2H-aluminium nitride, nitrogen-site carbon neighboring the hydrogen interstitial (C_N–H_i), charge +1, spin 1/2, about Cs symmetry, nucleus: N with 4 Al at 1.85 to 1.92 Å, 3.09 Å from the atom with the most spin, mean of 2 alike | DFT-HSE06 | ¹⁴N A-tensor eigenvalue of smallest magnitude: 0.88 MHz | ¹⁴N HFC principal value A_ii (second largest in magnitude): 0.90 MHz | principal ¹⁴N hyperfine coupling constant of largest magnitude: 8.44 MHz | core spin-polarisation contribution to the ¹⁴N Fermi contact term: -2.39 MHz
wurtzite zinc monoxide (P63mc, hexagonal), oxygen-site fluorine neighboring oxygen-site nitrogen (FO–NO), charge +1, spin 1/2, about Cs symmetry, nucleus: N with 4 Zn at 1.91 to 2.04 Å, part of the defect and with the most spin | DFT-HSE06 | ¹⁴N A-tensor eigenvalue of smallest magnitude: -11.9 MHz | ¹⁴N HFC principal value A_ii (second largest in magnitude): -12.3 MHz | principal ¹⁴N hyperfine coupling constant of largest magnitude: 82.7 MHz | core spin-polarisation contribution to the ¹⁴N Fermi contact term: -32.5 MHz
disilicon dinitride oxide (Si2N2O) (Cmc21, orthorhombic), vacancy on the nitrogen sublattice (VN), charge -2, spin 1/2, about C1 symmetry, nucleus: N with 3 Si at 1.68 to 1.88 Å, 1.88 Å from the atom with the most spin | DFT-HSE06 | ¹⁴N A-tensor eigenvalue of smallest magnitude: 37.7 MHz | ¹⁴N HFC principal value A_ii (second largest in magnitude): 38.2 MHz | principal ¹⁴N hyperfine coupling constant of largest magnitude: 43.1 MHz | core spin-polarisation contribution to the ¹⁴N Fermi contact term: -0.75 MHz
α-quartz silicon(IV) oxide, oxygen-site nitrogen neighboring oxygen-site nitrogen (NO–NO), charge +1, spin 1/2, about C1 symmetry, nucleus: N with 1 N at 1.38 Å and 2 Si at 1.81 to 1.87 Å, part of the defect and with the most spin | DFT-HSE06 | ¹⁴N A-tensor eigenvalue of smallest magnitude: -2.66 MHz | ¹⁴N HFC principal value A_ii (second largest in magnitude): -3.14 MHz | principal ¹⁴N hyperfine coupling constant of largest magnitude: 71.6 MHz | core spin-polarisation contribution to the ¹⁴N Fermi contact term: -24.6 MHz
beta-trisilicon tetranitride, vacancy on the silicon sublattice (VSi), charge 0, spin 1, about Cs symmetry, nucleus: N with 2 Si at 1.70 to 1.71 Å, with the most spin, mean of 2 alike | DFT-HSE06 | ¹⁴N A-tensor eigenvalue of smallest magnitude: -6.62 MHz | ¹⁴N HFC principal value A_ii (second largest in magnitude): -7.34 MHz | principal ¹⁴N hyperfine coupling constant of largest magnitude: 48.8 MHz | core spin-polarisation contribution to the ¹⁴N Fermi contact term: -18.4 MHz
cubic boron nitride, nitrogen-site oxygen (ON), charge 0, spin 1/2, about Td symmetry, nucleus: N with 4 B at 1.56 to 1.57 Å, 2.98 Å from the atom with the most spin, mean of 6 alike | DFT-HSE06 (remark: this charge is never the stable one; may not be the lowest state of this charge; not fully relaxed; the cell is far too small for this state) | ¹⁴N A-tensor eigenvalue of smallest magnitude: 14.6 MHz | ¹⁴N HFC principal value A_ii (second largest in magnitude): 14.6 MHz | principal ¹⁴N hyperfine coupling constant of largest magnitude: 14.6 MHz | core spin-polarisation contribution to the ¹⁴N Fermi contact term: 0.38 MHz
α-gallium mononitride, gallium-site boron (BGa), charge +1, spin 1/2, about C3v symmetry, nucleus: N with 3 Ga at 1.93 Å, with the most spin | DFT-HSE06 | ¹⁴N A-tensor eigenvalue of smallest magnitude: -6.01 MHz | ¹⁴N HFC principal value A_ii (second largest in magnitude): -6.01 MHz | principal ¹⁴N hyperfine coupling constant of largest magnitude: 106 MHz | core spin-polarisation contribution to the ¹⁴N Fermi contact term: -38.1 MHz
ZB gallium monoarsenide, arsenic-site nitrogen neighboring a vacancy on the arsenic sublattice (NAs–VAs), charge 0, spin 1/2, about C1 symmetry, nucleus: N with 4 Ga at 2.04 to 2.07 Å, part of the defect, 2.07 Å from the atom with the most spin | DFT-HSE06 (remark: this charge is never the stable one) | ¹⁴N A-tensor eigenvalue of smallest magnitude: 33.4 MHz | ¹⁴N HFC principal value A_ii (second largest in magnitude): 33.4 MHz | principal ¹⁴N hyperfine coupling constant of largest magnitude: 43.1 MHz | core spin-polarisation contribution to the ¹⁴N Fermi contact term: -2.78 MHz